DFT results

[r2SCAN+rVV10] TiO₂ glass, reaction Ti-O + NH3 → Ti-NH2 + H-O of one molecule with one Ti-O bond, at one 1.92 Å bond picked for a low transition state, with the attacked Ti bonded to 5 O, and the leaving O to 3 Ti at angles of 105° and 114° to the bond, before the molecule comes (remark: a learned potential made the glass): partial charge of the attacked titanium from Bader analysis = 2.29 e, q_Bader(leaving O) = -1.18 e
[r2SCAN+rVV10] SrTiO₃ glass, reaction Ti-O + H2O → Ti-OH + H-O of one molecule with one Ti-O bond, at one 1.76 Å bond picked for a low transition state, with the attacked Ti bonded to 5 O, and the leaving O to 1 Ti and 2 Sr at angles of 96° and 141° to the bond, at the transition state (remark: a learned potential made the glass; other bonds change too; the attacked bond doesn't fully break): partial charge of the attacked titanium from Bader analysis = 2.24 e, q_Bader(leaving O) = -1.27 e, Bader charge of the oxygen from the molecule = -1.39 e, Bader charge of the transferred hydrogen = 0.62 e